Computed values

Q: What does PBEsol on r2SCAN geometries give for In diffusing by the vacancy mechanism in hexagonal VN in P6̄m2 (begun from In on an N site and an N vacancy, lowest pair configuration with In relocated to an V site) (remark: the same calculation in r2SCAN missed its lab check; a structure wasn't relaxed in its final electronic state; an upper bound)?
A: The diffusion activation energy at constant vacancy concentration is 2.44 eV.